At the ωB97M-V/SMD//B3LYP-D4 level, the second transition state in the aqueous cleavage of the Hf-N bond of Hf(OH)3-NHHf(OH)3 (a cluster model of the oxidised surface of a nitride of Hf) by H3PO4 (3 further explicit waters, etchant at 1 mol/L, a path on which the metal first binds the new group; at this point: Hf-O forms) shows a Wiberg index of the scissile Hf–N bond to the leaving group of 0.51, a net atomic charge of the hafnium centre from intrinsic atomic orbitals of 1.71 e, a q_IAO(leaving N) of -0.95 e and a WBI(Hf–O, forming) of 0.11.